Computed values

We ran PBE on the barium silver tin selenide BaAg<sub>2</sub>SnSe<sub>4</sub> (space group I222) ([001] axis strained by +3%, remaining dimensions unchanged) and found that its strain energy E<sub>s</sub> is 2.537 meV per atom and its σ<sub>uniaxial</sub> (tensile > 0) is 0.956 GPa. When the barium strontium tin oxide Ba<sub>2</sub>SrSn<sub>3</sub>O<sub>9</sub> (space group P4/mmm) (+1.5% isotropic strain within the (001) plane) is calculated with PET-MAD-S 1.6+D3(BJ) (machine-learned potential), the strain energy E<sub>s</sub> is 6.439 meV per atom and the average in-plane normal stress (+ tensile, − compressive) is 4.837 GPa. We ran PET-OMat-S (machine-learned potential) on MoCrC2 (space group P63/mmc) (+0.5% biaxial strain in the (0001) plane) and found that its strain energy E<sub>s</sub> is 0.908 meV per atom and its average in-plane normal stress (+ tensile, − compressive) is 3.053 GPa. When ordered Sn<sub>0.125</sub>Si<sub>0.875</sub> (space group Amm2) (+1% isotropic strain within the (001) plane) is calculated with r²SCAN, the strain energy E<sub>s</sub> is 2.183 meV per atom and the average in-plane normal stress (+ tensile, − compressive) is 1.581 GPa. When the lead bismuth tantalum oxide Pb<sub>2</sub>BiTaO<sub>6</sub> (space group Amm2) (-3% isotropic strain within the (100) plane) is calculated with PET-OMat-S (machine-learned potential), the strain energy E<sub>s</sub> is 6.859 meV per atom and the average in-plane normal stress (+ tensile, − compressive) is -2.196 GPa. When tetradymite-type Sb2SeTe2 (space group R-3m) (+2% biaxial strain in the (0001) plane) is calculated with SevenNet-l3i5+D3(BJ) (machine-learned potential), the strain energy E<sub>s</sub> is 3.791 meV per atom and the average in-plane normal stress (+ tensile, − compressive) is 1.012 GPa. When ordered Hg<sub>0.5</sub>Zn<sub>0.5</sub>Se (space group P3m1) (+1.6% isotropic strain within the (0001) plane) is calculated with SevenNet-0 (machine-learned potential), the strain energy E<sub>s</sub> is 3.312 meV per atom and the average in-plane normal stress (+ tensile, − compressive) is 1.204 GPa. When Bi2O3 (space group Fd-3m) (+1% biaxial strain in the (111) plane, other dimensions held) is calculated with r²SCAN+D3(BJ), the strain energy E<sub>s</sub> is 0.590 meV per atom and the average in-plane normal stress (+ tensile, − compressive) is 0.886 GPa.